SrPtCuGa2 in P4/nmm, (001) surface, ending in half a plane of Sr over Pt by r2SCAN -> E$_{vac}$ − E$_F$ 2.56 eV
AlTi$_2$N in #160, (10$\bar{1}$1) face, top layer N, then Ti by r2SCAN -> E$_{vac}$ − E$_F$ 4.67 eV
Ca3TaO6 in R-3, (10-11) surface, ending in O over Ca, O and Ta by r2SCAN -> E$_{vac}$ − E$_F$ 5.38 eV
LaAu2In2 in I4/mmm, (112) surface, ending in Au over LaIn2 by r2SCAN -> E$_{vac}$ − E$_F$ 3.77 eV